Calculated properties

We ran rev-vdW-DF2 on the band of the bend of OH bonded to two Hf (the 3rd highest in wavenumber of 4 such; one mode per cell) at the reacting site after the step O-H* + WF6 → O-WF5* + HF on hydroxylated monoclinic HfO2(-111), with 2.3 terminal OH and 2.3 bridging OH per nm² (1.3 nm² cell) (remark: such values missed their lab check in r2SCAN+rVV10; the product may have lower forms; less sure, as it couples to atoms that were held) and found that its harmonic wavenumber is 753 cm-1. When gaseous TaI3⁺ (doublet, cation of: tantalum triiodide) is calculated with ωB97X-D3(BJ), the harmonic wavenumber (mode 1 of 6 in ascending order) is 21 cm-1, the harmonic wavenumber (mode 2 of 6 in ascending order) is 49 cm-1, the harmonic wavenumber (mode 3 of 6 in ascending order) is 49 cm-1, the harmonic wavenumber (mode 4 of 6 in ascending order) is 208 cm-1, the harmonic wavenumber (mode 5 of 6 in ascending order) is 287 cm-1 and the harmonic wavenumber (mode 6 of 6 in ascending order) is 287 cm-1.